DFT results

dissociation of gas-phase SiCl2(OH2)⁺ into SiCl(OH2)⁺ and Cl; ωB97M-V//ωB97X-D3(BJ) (remark: not checked against measurements); energy change on dissociation at 0 K 2.37 eV
gas-phase dissociation BMeI⁻ → BI + CH3⁻; ωB97M-V//ωB97X-D3(BJ) (remark: not checked against measurements); energy change on dissociation at 0 K 4.03 eV
gas-phase NCO elimination from SiF2(NCO)⁻ yielding SiF2⁻; ωB97M-V//ωB97X-D3(BJ) (remark: not checked against measurements); energy change on dissociation at 0 K 5.26 eV
the gas-phase dissociation AlCl(NH2)2⁻ → AlCl(NH2)⁻ + NH2; ωB97M-V//ωB97X-D3(BJ) (remark: not checked against measurements; the ion is at best metastable); energy change on dissociation at 0 K 2.74 eV